When cubic Laves phase NbCr2 is calculated with RPA@r2SCAN, the formation energy is -0.1 eV/atom. Experiment gives it a formation enthalpy of -5 kcal/mol (298 K). When rhombohedral PbZnTe2 in R3m is calculated with DFT-LDA (remark: doubtful: it includes the strain energy of another functional's geometry), the formation energy is -0.2 eV/atom.